- SrMn₄Al₈ in I4/mmm: r2SCAN meta-GGA largest atomic moment 3.22 μB, magnetisation 0.00 T, size of the spin polarisation at Fermi level 0.0 %, lead of parallel spins over the best other order -22 meV per magnetic atom